First-principles data

Crystal; Case; Method; Remark; Arrhenius activation energy of molecular desorption (250 °C) [eV]; Log10 of the rate constant of molecular desorption in s⁻¹ (150 °C); Log10 of the rate constant of molecular desorption in s⁻¹ (250 °C); Log10 of the rate constant of molecular desorption in s⁻¹ (350 °C)
amorphous SiO2 with 4.1×10¹⁴ OH/cm²; "trichloro(cyclopentadienyl)hafnium adsorbed on a full inhibitor layer of bis(dimethylamino)dimethylsilane (bound by SiMe2(NMe2)2 + H* → SiC4H12N* + C2H7N; 2.1 per nm²), less one molecule per cell,, A = 1.45 nm² per cell"; transition-state theory on ωB97M-V//r2SCAN+rVV10; "not checked against measurements; one patch of a glass that a learned potential made; the reference layer relaxed to a lower form; the slab has a lower form; with estimated vibrations"; 0.69; 9.5; 11.1; 12.1